{"formula": "tetragonal AuCs2K3O2Te", "sg": "P-4m2, No. 115", "xc": "r2SCAN+D3(BJ)-ATM", "frequency of the lowest Γ-point optical mode (negative values denote imaginary frequencies) [cm^-1]": 22.87, "one-third of the trace of the high-frequency dielectric tensor": 3.313, "static refractive index n(0) averaged over directions": 1.820}
{"formula": "trigonal Mg3Se4Te2Zn3", "sg": "P3m1, No. 156", "xc": "DFT-PBEsol", "frequency of the lowest Γ-point optical mode (negative values denote imaginary frequencies) [cm^-1]": 20.23}
{"formula": "Sr4TaNbO9", "sg": "P3c1", "xc": "PET-OMat-S (machine-learned potential)", "frequency of the lowest Γ-point optical mode (negative values denote imaginary frequencies) [cm^-1]": 51.12}
{"formula": "hexagonal Al2CuInO4", "sg": "P-6m2, No. 187", "case": "-0.75% uniaxial strain along [11-20]", "xc": "DFT (r2SCAN)", "frequency of the lowest Γ-point optical mode (negative values denote imaginary frequencies) [cm^-1]": 60.58}
{"formula": "orthorhombic CuFeNi3", "sg": "Imm2, No. 44", "xc": "PET-OMat-S (machine-learned potential)", "frequency of the lowest Γ-point optical mode (negative values denote imaginary frequencies) [cm^-1]": 114.9}
{"formula": "tetragonal GaHfMn", "sg": "I4mm, No. 107", "xc": "DFT-PBEsol", "frequency of the lowest Γ-point optical mode (negative values denote imaginary frequencies) [cm^-1]": 166.2}
{"formula": "C5FeS5", "sg": "C2/c", "case": "at 2 GPa", "xc": "rVV10", "frequency of the lowest Γ-point optical mode (negative values denote imaginary frequencies) [cm^-1]": 27.38}
{"formula": "monoclinic C20H12N4S4", "sg": "C2/c, No. 15", "case": "at 3 GPa", "xc": "r2SCAN+D3(BJ)", "frequency of the lowest Γ-point optical mode (negative values denote imaginary frequencies) [cm^-1]": 36.68}